{"formula": "gaseous MoCl3(OMe)", "case": "name: trichloro(methoxo)molybdenum", "xc": "binary-encounter-Bethe (BEB) theory on G0W0 levels//ωB97X-D3(BJ)", "remark": "not checked against measurements", "maximum total electron-impact ionization cross section [Å²]": 19.9, "electron energy E_max at peak ionization cross section [eV]": 73}
{"formula": "gaseous As(NEtMe)2(OH)", "case": "name: bis(ethylmethylamino)(hydroxy)arsine", "xc": "binary-encounter-Bethe (BEB) theory on G0W0 levels//ωB97X-D3(BJ)", "remark": "this method missed its lab check", "maximum total electron-impact ionization cross section [Å²]": 28.7}
{"formula": "gaseous Ru(C6H6)(C4H6)", "case": "name: (benzene)(butadiene)ruthenium", "xc": "binary-encounter-Bethe (BEB) theory on G0W0 levels//ωB97X-D3(BJ)", "remark": "not checked against measurements", "maximum total electron-impact ionization cross section [Å²]": 33.7, "electron energy E_max at peak ionization cross section [eV]": 70}
{"formula": "gaseous SiH3(OPh)", "case": "name: (phenoxy)silane", "xc": "binary-encounter-Bethe (BEB) theory on G0W0 levels//ωB97X-D3(BJ)", "remark": "this method missed its lab check", "maximum total electron-impact ionization cross section [Å²]": 19.5}
{"formula": "gaseous SnMe2(OH)", "case": "name: hydroxodimethyltin", "xc": "binary-encounter-Bethe (BEB) theory on G0W0 levels//ωB97X-D3(BJ)", "remark": "this method missed its lab check", "maximum total electron-impact ionization cross section [Å²]": 12.9}
{"formula": "gaseous NH2OH", "case": "name: hydroxylamine", "xc": "binary-encounter-Bethe (BEB) theory on G0W0 levels//ωB97X-D3(BJ)", "remark": "this method missed its lab check", "maximum total electron-impact ionization cross section [Å²]": 4.86}
{"formula": "gaseous AlPhCl", "case": "name: chloro(phenyl)aluminium", "xc": "binary-encounter-Bethe (BEB) theory on Hartree-Fock orbitals with an ωB97M-V threshold", "remark": "this method missed its lab check", "maximum total electron-impact ionization cross section [Å²]": 18.5}
{"formula": "gaseous MgH(NEt2)", "case": "name: (diethylamido)hydridomagnesium", "xc": "binary-encounter-Bethe (BEB) theory on G0W0 levels//ωB97X-D3(BJ)", "remark": "this method missed its lab check", "maximum total electron-impact ionization cross section [Å²]": 18.0}
{"formula": "gaseous ZrCl3(NSi2H6)", "case": "name: trichloro(disilylamido)zirconium", "xc": "binary-encounter-Bethe (BEB) theory on G0W0 levels//ωB97X-D3(BJ)", "remark": "not checked against measurements", "maximum total electron-impact ionization cross section [Å²]": 24.7, "electron energy E_max at peak ionization cross section [eV]": 68}
{"formula": "gaseous RuI2(CO)", "case": "name: carbonyldiiodoruthenium", "xc": "binary-encounter-Bethe (BEB) theory on G0W0 levels//ωB97X-D3(BJ)", "remark": "not checked against measurements", "maximum total electron-impact ionization cross section [Å²]": 19.5, "electron energy E_max at peak ionization cross section [eV]": 62}
{"formula": "gaseous Sb(OH)2", "case": "name: dihydroxoantimony", "xc": "binary-encounter-Bethe (BEB) theory on Hartree-Fock orbitals with an ωB97M-V threshold", "remark": "this method missed its lab check", "maximum total electron-impact ionization cross section [Å²]": 7.55}
{"formula": "gaseous InMe2(NHtBu)", "case": "name: (tert-butylamido)dimethylindium", "xc": "binary-encounter-Bethe (BEB) theory on Hartree-Fock orbitals with an ωB97M-V threshold", "remark": "this method missed its lab check", "maximum total electron-impact ionization cross section [Å²]": 23.2}